Calculated properties

Crystal & Symmetry & System & Method & Result \\
\hline
Ga$_2$AlSbTe$_3$ & Cm & - & r2SCAN & lowest optical-branch frequency at the BZ center (negative for an imaginary mode) 32.18 cm^-1 \\
Ca$_3$Ag$_2$Ge & P4/mmm & - & LDA & volume per atom 22.5 Å3/atom \\
ZrCoAl$_5$ & P4/mmm & - & MACE-MPA-0 (machine-learned potential) & formation energy -0.52 eV atom⁻¹ \\
dolomite CaMgC$_2$O$_6$ & - & +1% uniaxial strain along [0001] & PBEsol & calculated energy gap 5.01 eV \\